RuAgO3 in Fd-3m, +1% uniaxial strain along [111] | LDA | density of electronic states g(E) within roughly 0.4 eV on either side of the Fermi level 0.769 states/eV per atom | energy difference ΔE with respect to the unstrained lattice 0.649 meV/atom | longitudinal stress in uniaxial tension (+) or compression (−) 1.983 GPa
WZrS2Se2 in Pm | r²SCAN+D3(BJ) | density of electronic states g(E) within roughly 0.4 eV on either side of the Fermi level 0.468 states/eV per atom
PdCrO₂ in C2/m, #12, uniaxially strained by -3% along [010] | PBE (remark: doubtful: the average over energy may be far from the value at the Fermi level itself, and can even change the other way) | density of electronic states g(E) within roughly 0.4 eV on either side of the Fermi level 0.356 states/eV per atom
TaNb in P4/nmm, #129, P4/nmm ordering, 50% unlike pairs | revPBE | density of electronic states g(E) within roughly 0.4 eV on either side of the Fermi level 1.348 states/eV per atom
PdCu₇In₄ in P3̄m1, #164, uniaxially strained by -1% along [112̄0] | PBEsol | density of electronic states g(E) within roughly 0.4 eV on either side of the Fermi level 0.233 states/eV per atom | energy difference ΔE with respect to the unstrained lattice 0.024 meV/atom | longitudinal stress in uniaxial tension (+) or compression (−) -0.152 GPa
CaMg₄Sc in P6̄m2, #187, in the unit cell of CaMg₄Yb | PBEsol (remark: doubtful) | density of electronic states g(E) within roughly 0.4 eV on either side of the Fermi level 0.982 states/eV per atom
Al₂B₄N₅Sb in P3̄m1, #164 | PBE+D3(BJ) | density of electronic states g(E) within roughly 0.4 eV on either side of the Fermi level 0.272 states/eV per atom
TiV2NbO8 in Cmm2 | PBE | density of electronic states g(E) within roughly 0.4 eV on either side of the Fermi level 0.373 states/eV per atom | DOS spin polarization near E_F 91.56 %
Pt₂Pd₂GeSi in Cm, #8, uniaxially strained by +2.4% along [010] | rev-vdW-DF2 | density of electronic states g(E) within roughly 0.4 eV on either side of the Fermi level 0.351 states/eV per atom
CaHf2W2S6 in P4/mmm | PW91 | density of electronic states g(E) within roughly 0.4 eV on either side of the Fermi level 0.314 states/eV per atom
W₃VS₄Te₄ in Pm, #6 | r²SCAN+D3(BJ) | density of electronic states g(E) within roughly 0.4 eV on either side of the Fermi level 0.341 states/eV per atom
AgAlTe₂O₈ in P2/c, #13 | r²SCAN | density of electronic states g(E) within roughly 0.4 eV on either side of the Fermi level 0.162 states/eV per atom